Calculated properties

1. Sn2O3 (R-3): hybrid DFT (HSE06) calculated VBM–CBM gap 3.21 eV
2. K₂HoF₅ (Pnma, orthorhombic): r²SCAN0 (remark: 4f levels left out) calculated VBM–CBM gap 10.52 eV